DFT results

SiH3SiH2 adsorbed on Si-terminated Mo3Si(110) precovered with 5.9 I per nm², 1.35 nm² cell
functional: r2SCAN+rVV10//rev-vdW-DF2
remark: the same calculation in rev-vdW-DF2 missed its lab check on clean surfaces; an adsorbate has partly split
change in adsorption energy from the clean surface (positive if weaker): 2.09 eV

Ru(Me-amd)2(CO)2 adsorbed on Ru(0001) precovered with 5.0 CH3 per nm², 1.59 nm² cell, Me-amd: N,N'-dimethylacetamidinate
functional: optB88-vdW//rev-vdW-DF2
remark: the same calculation in rev-vdW-DF2 missed its lab check on clean surfaces; it binds differently on the clean surface
change in adsorption energy from the clean surface (positive if weaker): 2.17 eV